Simulation summary

Calculations on Al2Ga4N4PSb (space group Cm, #8) (-1.5% isotropic strain within the (100) plane) with r2SCAN+SOC yield a cell volume per atom of 14 A^3/atom.
Calculations on CMo2NZr2 (space group P2/m, #10) with r2SCAN+D3(BJ) yield a density of states N(E) averaged over approximately EF ± 0.2 eV of 0.429 states/eV per atom, a polycrystalline shear modulus in the Voigt-Reuss-Hill approximation of 111.6 GPa, an isotropic Young's modulus in the Voigt–Reuss–Hill (VRH) scheme of 285.7 GPa, an isotropic Poisson ratio (VRH) of 0.280, a vL (polycrystal) of 6.814 km/s and a shear sound speed (polycrystalline) of 3.766 km/s.